First-principles data

With MACE-MPA-0 (machine-learned potential), we obtain for CuPt-ordered InGaAs2 ((0001)-plane biaxial strain: +2%, cell clamped out of plane) (remark: without LO-TO splitting) a highest Γ-point phonon frequency of 227 cm^-1. With r²SCAN+D3(BJ), we obtain for Ga2TeSe in No. 187 a mean atomic volume of 27.4 A^3/atom. With GW (G0W0@PBE), we obtain for TiSiO4 (titanium orthosilicate) in No. 65 (with the lattice vectors of SnSiO4) a calculated band gap Eg of 2.64 eV. With PET-OMAD-S+D3(BJ) (machine-learned potential), we obtain for the tungsten molybdenum sulfide WMoS4 in No. 187 a lowest Γ-point phonon frequency excluding acoustic modes (imaginary reported as negative) of 37.54 cm^-1. With EAM (force field), we obtain for TiCuAl2 intermetallic in No. 123 (remark: doubtful: it relaxed to a cell whose proportions differ from the given one's by over 8%; without LO-TO splitting) a highest Γ-point phonon frequency of 301 cm^-1. Calculations on the gallium aluminum nitride Ga2AlN3 in No. 8 (uniaxial strain ∥ [100]: +3%) with PBEsol yield a CBM effective mass of 0.21 mₑ. With PBEsol, we obtain for Sn6SSe2Te3 in C2/m (+1% biaxial strain in the (001) plane) a first-shell Se bond distance (max.) of 2.993 Å and a (001) out-of-plane strain of -1.131 %. With PBE+U, we obtain for the magnesium gadolinium silicide MgGd2Si2 in No. 127 a mean atomic volume of 22.4 A^3/atom.